DFT results

Compound & Symmetry & System & Method & Remark & Result \\
\hline
tetragonal CuAg$_9$ & P4/m & - & DFT-PBEsol & without LO-TO splitting & top optical phonon 182 cm-1 \\
monoclinic NbTi$_2$C & C2/m & (110)-oriented surface, 10.3 Å slab & hybrid DFT (HSE06) & - & theoretical band gap 0.0 eV \\
tetragonal Rh$_2$CaGeP & I4mm & - & rVV10 & - & density of states within about 0.2 eV of the Fermi level 0.531 states/eV per atom \\
rhombohedral Ba$_3$As & R$\bar{3}$m & (11$\bar{2}$0)-oriented surface, 6.9 Å slab & HSE12s & - & theoretical band gap 0.0 eV \\
monoclinic GaIn$_7$Se$_5$S$_3$ & Pm & - & PBEsol+D3(BJ) & - & mean electron mass 0.11 m_e \\
Hf2RuZn & P4/mmm & - & r2SCAN+SOC & - & density of states within about 0.4 eV of the Fermi level 0.397 states/eV per atom \\
cubic Cu$_4$RhCa & F$\bar{4}$3m & neutral vacancy on the calcium sublattice, 24-atom supercell & DFT (r2SCAN) & - & mean outward shift of the defect site's first shell of neighbours -0.076 Å; largest shift of a host atom 0.090 Å \\
tetragonal Rh$_5$Sc$_2$B$_2$Si & P4/mbm & substitutional germanium impurity at the silicon site, sublattice concentration 1/4 & r2SCAN+SOC & - & substitution energy 0.5 eV \\
rhombohedral InZr$_4$Te$_8$ & R$\bar{3}$m & neutral vacancy on the zirconium sublattice (site 1 of 2), 26-atom supercell & DFT (r2SCAN) & - & mean outward shift of the defect site's first shell of neighbours -0.128 Å; largest shift of a host atom 0.739 Å \\
hexagonal InCu$_6$Au & P$\bar{6}$m2 & - & DFT-PBEsol & - & density of states within about 0.4 eV of the Fermi level 0.270 states/eV per atom \\
Hf2PtS6 & P-3m1 & As substituting for S (site 3 of 3), 1 in 24 & optPBE-vdW & doubtful & theoretical widest gap near the Fermi level 0.295 eV \\
rhombohedral GaZr$_2$C & R3m & (11$\bar{2}$0)-oriented surface, 4.9 Å slab & r2SCAN+SOC & doubtful: it includes the strain energy of another functional's geometry & surface energy 2.0 J/m2 \\